First-principles data

At the DD-PBE0 level, F substitution for O at the (100) twin boundary in m-HfO$_2$ (q = +1, 1 solute atom per 1.10 nm²) (remark: not checked against measurements; no finite-size charge correction) shows a segregation energy at the most stable site, relative to a substitutional site in bulk HfO$_2$ (negative = favorable segregation) of -0.02 eV.